Q: What does r2SCAN+rVV10 give for a Xe atom (bonded to 2 F) of intact adsorbed XeF2 on clean (10-10)-oriented GaN surface (1.01 nm⁻² coverage) (remark: at best metastable, as a reacted form is lower)?
A: The shortest Xe–F bond is 1.99 angstrom, the length of the longest xenon–fluorine bond is 2.21 angstrom and the Δz above the uppermost heavy atom of the adsorbate-free surface is 2.7 angstrom.